Formula; Case; Functional; Remark; Result
gaseous CoI(CO)3⁻; doublet, anion of: tricarbonyliodocobalt; ωB97X-D3(BJ); -; "Co-I distance 2.577 Å; shortest Co-C distance (center to ligand) 1.794 Å; longest Co-C distance (center to ligand) 1.816 Å; smallest C-Co-C angle 101 degrees; largest C-Co-C angle 120 degrees; smallest C-Co-I angle 110 degrees"
surface-bound SiH2SiH2 on (10-11)-oriented hexagonal MoSi2 with silicon termination; -; r2SCAN+rVV10//rev-vdW-DF2; "the same calculation in rev-vdW-DF2 missed its lab check; some starts fell apart, so it may be short-lived"; formation energy (against SiH4(g) and H2(g)) -1.43 eV